reaction MoCp(CO)2(NO)* → MoCp(CO)(NO)* + CO* on Mo(321) precovered with 1.8 (Cp) per nm², surface cell area 1.67 nm² / optB88-vdW//rev-vdW-DF2 (remark: the same calculation in rev-vdW-DF2 missed its lab check on clean surfaces' barriers; an adsorbed state may be short-lived) / activation barrier relative to the adsorbed reactant: 0.39 eV
beta-Si3N4 (P63/m), Nb on Si's site, charge +1 / r2SCAN + T-matrix (remark: not checked against measurements; the defect's scattering is probably a little low; a weak resonance can come from the cell's size; this method makes the pure crystal's conductivity far too high) / phonon-scattering resonance frequency f_res: 4.6 THz
YMgIn (P-62m, no. 189), relaxed using the r2SCAN functional / PBEsol + Boltzmann transport with a constant relaxation time (remark: the same calculation in r2SCAN missed its lab check on Hall coefficients for a constant mean free path; the mean Hall coefficient's sign depends on the scattering that is assumed; so anisotropic that a polycrystal's value can lie far from the mean) / ordinary Hall coefficient for B ∥ a and ωcτ ≪ 1 at 295 K (RH < 0 for electrons): -17.7 ×10⁻¹⁰ m³/C / low-field ordinary Hall coefficient RH at 295 K for B ∥ c: 73.0 ×10⁻¹⁰ m³/C / orientation-averaged normal Hall coefficient at 295 K (low field, negative for n-type conduction): 12.6 ×10⁻¹⁰ m³/C
fluorinated (-111) facet of m-ZrO2 carrying 18.0 F per square nanometre, ligand transfer F* + SiCl4 → Cl* + SiFCl3, which hands Cl to a top Zr atom (originally bonded to 5 F and 3 O), 1.33 nm² surface cell / rev-vdW-DF2//r2SCAN+rVV10 (remark: not checked against measurements; includes a rearrangement after desorption; the starting site has a lower form; the surface is metastable, as it has a lower form) / energy change on desorption of the gaseous product: -0.28 eV